Sr2CmO4 [Pbam]
functional: DFT-r2SCAN
energy above hull (E_hull): 0.0 meV/atom
cohesion energy: 5.73 eV per atom
crystallographic density Dx: 7.16 g/cm³
total magnetic moment: 0.00 μB per formula unit
spin-orbit-corrected formation energy per atom: -3.081 eV per atom

Ba4AsI2Cl [P2/m]
functional: r2SCAN+rVV10
Ba-5d N(EF) per eV per Ba atom: 0.81
As-4s N(EF) per eV per As atom: 0.004
As-4p N(EF) per eV per As atom: 0.059
I-5p N(EF) per eV per I atom: 0.037
Cl-3p N(EF) per eV per Cl atom: 0.028

LaInS2 [R3m]
functional: r2SCAN + spin-orbit coupling
electronic band gap at the r2SCAN+SOC level: 1.64 eV

BeN6O14 [Fdd2]
functional: DFT-HSE06
calculated Eg: 3.2 eV

Ti4Zn3Sn [Pmma]
functional: DFT-r2SCAN
DOS at EF: 0.46 per eV per atom

Rb2LiAlSb2 [Ibam]
functional: r2SCAN+rVV10
formation energy from the elements: -0.6 eV per atom

Mg2CoBr6 [P-31m]
functional: r2SCAN+U+rVV10
maximum integrated spin magnetization within an atomic sphere: 2.67 Bohr magnetons

Y8C4O3 [C2/m]
functional: DFT-r2SCAN
shear elastic modulus: 90.6 GPa
tensile modulus: 218 GPa
Poisson's ratio ν: 0.20
crystallographic density Dx: 5.39 g/cm³
modulus of hydrostatic compression: 122 GPa
universal anisotropy: 0.02

Hf2MoAl [P4/mmm]
functional: DFT-r2SCAN
real part of the dielectric function at 633 nm: 10
optical dielectric constant (imaginary part, 633 nm): 17

Co2Ni3 [Fdd2]
functional: DFT-r2SCAN
Co 3d PDOS per atom integrated over occupied states: 7.7
occupied Co 3d band centre relative to EF: -3.06 eV
Ni 3d PDOS per atom integrated over occupied states: 8.8
occupied Ni 3d band centre relative to EF: -2.46 eV

C11H14N2O3 [P1]
functional: r2SCAN+rVV10
me*: 13.00 m_e

KTe2F9 [P-1]
functional: r2SCAN+rVV10
C45: 2.5 GPa
C46: 3.1 GPa
C56: 3.2 GPa

IrPtZn4Si2 [P-6m2]
functional: DFT-r2SCAN
Si 3p PDOS per atom integrated over occupied states: 3.4
occupied Si 3p band centre relative to EF: -4.78 eV

Y3MnCo8 [R3m]
functional: r2SCAN + spin-orbit coupling
anisotropy constant K: 0.38 MJ/m³
magnetocrystalline anisotropy energy: 0.047 meV per magnetic atom
μ₀H_a: 1.0 T
magnetic hardness parameter √(K/(μ₀M_s²)): 0.73
theoretical maximum energy product: 181 kJ/m³
spin part of the magnetisation: 0.95 T

Ca2LaSi6 [P6/mmm]
functional: DFT-r2SCAN
average Bader volume per Ca atom: 14.1 Å3
average Bader volume per La atom: 22.4 Å3
average Bader volume per Si atom: 22.9 Å3

Hf2Al [P6_3/mmc]
functional: DFT-r2SCAN
Hf 5d PDOS per atom integrated over occupied states: 3.1
occupied Hf 5d band centre relative to EF: -1.67 eV
Al 3p PDOS per atom integrated over occupied states: 2.4
occupied Al 3p band centre relative to EF: -2.39 eV

K3Sm2ErTe6 [C2/m]
functional: r2SCAN+rVV10
ΔE(VB1–VB2): 0.00 eV

C10H10OS [P-1]
functional: r2SCAN+rVV10
electron effective mass me* (6° off the b-axis): 2.1 m_e
effective mass mn* for electrons 9° away from the c axis: 4.0 m_e
mn* at 11° to the bc-plane normal: 8.1 m_e

MgAuGa [F-43m]
functional: DFT-r2SCAN
Au 5d PDOS per atom integrated over occupied states: 9.7
occupied Au 5d band centre relative to EF: -5.33 eV
Ga 4s PDOS per atom integrated over occupied states: 1.6
occupied Ga 4s band centre relative to EF: -6.10 eV
Ga 4p PDOS per atom integrated over occupied states: 2.7
occupied Ga 4p band centre relative to EF: -2.80 eV

Cs3GeF7 [P4/mbm]
functional: r2SCAN + spin-orbit coupling
SOC-induced valence-band spin splitting: 0.00 meV
spin-splitting coefficient αVB: 0.00 eV Å
SOC-induced conduction-band spin splitting: 0.00 meV
coefficient α of the linear-in-k spin splitting in the conduction band: 0.00 eV Å

strontium aluminum fluoride (SrAlF5) [P2_1/c]
functional: DFT-r2SCAN
ΔE(VB1–VB2): 0.00 eV

Ag2AuAlF6 [C2/m]
functional: DFT-r2SCAN
incompressibility: 59 GPa

RbGeH2 [C2]
functional: r2SCAN+rVV10
energy above hull (E_hull): 23 meV/atom
cohesion energy: 2.58 eV per atom
crystallographic density Dx: 2.80 g/cm³

C13H9BF2N2O [Cc]
functional: r2SCAN+rVV10
energy above hull (E_hull): 270 meV/atom
cohesion energy: 5.40 eV per atom
crystallographic density Dx: 1.58 g/cm³